DFT results

Crystal  Case  Functional  Remark  Result
gas-phase reaction Al2(CH3CH2CH2CH2)2(CH3)4 → 2 Al(CH3CH2CH2CH2)(CH3)2  -  CCSD(T)//PBE0-D3(BJ)  not checked against measurements  ΔH_diss(298 K) 83.3 kJ mol⁻¹
reaction CH2N(a) → CH2(a) + N(a) on PtSi(011), Si termination, b < a < c axis convention  -  harmonic transition-state theory on r2SCAN+rVV10//rev-vdW-DF2  the same calculation in rev-vdW-DF2 missed its lab check on barriers; the surface itself rearranges; a lower minimum than the products' lies just after the saddle; a much lower path may exist  lg(k_rev/s⁻¹) at 300 °C, site-normalised, unit coverages 2.1
clean Cu(111)  reaction C6H13S* + H2O → HexSH + OH* at a full inhibitor layer of hexanethiol (bound by HexSH → C6H13S* + ½ H2; 6.1 per nm²), 1.48 nm² surface unit cell  r2SCAN+rVV10  -  q_Bader of the reacting S atom at the transition state -0.23 e; q_Bader of the reacting O atom at the transition state -1.18 e; q_Bader of the reacting H atom at the transition state 0.22 e
vacuum-separated Hf0.5Zr0.5O2 (111) slab containing 5 cation planes and constructed from the non-centrosymmetric orthorhombic structure (space group Pca2_1)  c-axis polarization, Hf and Zr occupying alternate planes, 1×2 lateral cell, adsorbed OH⁻ on the positive face and H⁺ on the negative face, each at a coverage of 3 per 91 Å²  PBEsol on r2SCAN+rVV10 geometries  not checked against measurements; includes the effect of the field from its faces' net charge  slab energy in excess of the bulk crystal and free H2O at 0 K, divided by the total area of both surfaces 0.874 J m-2; total energy referenced to the bulk monoclinic (P21/c) crystal and isolated H2O molecules at T = 0 K 302.7 meV per cation; adsorption energy ΔE_ads of H2O on the bare slab, normalized per pair of surface charges added (negative if stabilizing) -1.800 eV
one Ta atom on free-standing pristine monolayer 1T-HfS2  -  rev-vdW-DF2 on r2SCAN+rVV10 geometries  not checked against measurements; may not be converged  penetration barrier through the sheet from the landing site 2.35 eV
a-In–Ga–Zn–O with cation ratio In:Ga:Zn = 4:2:3  In atom (bonded to 5 O at 2.04 to 2.18 Å), quenched, defect-free, sample ID 1  LAK on r2SCAN geometries  such values missed their lab check, which had only other elements; a learned potential made the glass  ¹¹⁵In C_Q 293 MHz
+2 charged peroxide defect (self-trapped holes) in amorphous InGaZnO4  on atoms within a few Å of an O site at the VBM, initially bonded to Ga (1.87 Å), Zn (1.94 Å) and Zn (2.07 Å)  HISS  a learned potential made the glass; not checked against measurements, and a related check on crystals missed; one site in one model  (2+/0) thermodynamic transition level below the conduction band edge 1.94 eV; (2+/0) thermodynamic transition level above the valence band edge 1.45 eV
gas-phase DEA channel Ti(SH)3 + e⁻ → Ti(SH)2 + SH⁻  -  PBE0-D3(BJ)//ωB97X-D3(BJ)  not checked against measurements  minimum energy thermochemically required for the reaction at 0 K 1.17 eV
initially unpassivated tungsten (110) surface with chlorine adsorbed to an areal density of 7.1 atoms/nm²  reaction HCl(g) → Cl(surface) + 1/2 H2(g), surface unit cell of 0.85 nm²  RPBE//r2SCAN+rVV10  r2SCAN+rVV10 missed its lab check  mean differential reaction energy over the range from zero to this coverage -1.27 eV
R3m InGaZnO4 with Ge substituted for 6.25% of the In atoms (7.7×10²⁰ cm⁻³)  crystal with separate Ga and Zn layers, neutral dopants in a periodic supercell, undoped r2SCAN lattice parameters, without SOC  TASK on r2SCAN geometries  not checked against measurements  v_doped/v_undoped (band velocity at the Fermi surface, supercell folding corrected) 0.99; spectral weight retained by the unfolded band at E_F 96 %; germanium admixture in the band at the Fermi energy 3.2 %; projected weight of the undoped band on the atom to be replaced, at the Fermi surface 1.7 %
bare (10-10) surface of GaN  etch step (*N)2(*NH)GaCl → the surface without it + GaCl(g) (GaCl leaving; once the site has reacted with 1 HCl), 0.99 nm² supercell  r2SCAN+rVV10  it's only for a move to another site; the saddle covers only part of the step; the saddle may be that of another motion  computed transition-state bandgap of the thin slab with surface states 1.67 eV
hafnium(IV) oxide  knocked-on hafnium atom, monoclinic baddeleyite structure, axes a < b < c, β = 99°, bonded to 7 O, 192-atom cell at 0 K, kicked along [1 0.27 -0.19], 39° from pointing at a bonded neighbour, on a line that passes 0.9 Å from the O atom 4.3 Å ahead, one trajectory after a recoil of 11.9 eV  HSE06 on r2SCAN geometries  not checked against measurements; may be off, as a trajectory didn't conserve energy well  maximum potential energy along the trajectory relative to the perfect crystal 9.86 eV